Calculated properties

formula, symmetry, functional, remark, heat of formation [eV/atom]
tetragonal U2Pt2In, #127, GGA-PBEsol, not the ground state, -0.4